formula	system	functional	remark	isotropic hyperfine parameter a for ²⁷Al [MHz]	²⁷Al anisotropic hyperfine constant b (A∥ = a + 2b) [MHz]
wurtzite AlN	Ga_Al–Zr_Al center, charge 0, spin 1/2, about Cs symmetry, nucleus: Al with 4 N at 1.87 to 1.92 Å, 3.0 Å from the atom with the most spin	PBEsol on HSE06 geometries	the isotropic part lacks core polarization	28.7	0.28
sapphire (Al2O3)	Mg_Al–N_O center, charge +3, spin 1/2, about C1 symmetry, nucleus: Al with 6 O at 1.84 to 1.97 Å, 2.73 Å from the atom with the most spin	r2SCAN on HSE06 geometries	the isotropic part lacks core polarization	19.0	2.43